Simulation summary

Formula; Symmetry; System; Functional; Result; measured
La-Pt-In compound La₄PtIn₃; Pmm2, #25; -; DFT-r2SCAN; mean density of states in a window of roughly ±0.2 eV centred on E_F 0.833 states/eV per atom; -
rock-salt BaO; Fm-3m; +0.5% biaxial strain in the (001) plane; DFT-r2SCAN; calculated smallest valence-to-conduction band gap at the same k-point 2.337 eV; unstrained BaO (NaCl type, Fm-3m): smallest direct gap = 3.98 eV (single crystal, 2 K, direct gap at X point)
strontium silver oxide SrAgO₂; C2/m, #12; uniaxial strain ε = +2.4% along [001]; DFT-r2SCAN; "E_strained − E_unstrained 2.414 meV per atom; σ_uniaxial (tensile > 0) 2.090 GPa"; -
Si3Ge3N8; Cc; -; DFT-PBEsol; total (electronic + ionic) dielectric constant 8.9; -